Computed values

SiOCH, modeled as methylated amorphous SiO2 with 2.8 Si-CH3 and 1.4 OH per nm², dicarbonyl(cyclopentadienyl)(ethyl)ruthenium adsorbed on a full inhibitor layer of acetic acid (bound by AcOH + OH* → C2H3O2* + H2O; 0.7 per nm²), supercell area of 1.45 nm² / HSE06-D3(BJ)//r2SCAN+rVV10 (remark: not checked against measurements; one patch of a glass that a learned potential made; the slab may have a lower form) / adsorption energy of the intact molecule, negative when bound: -0.67 eV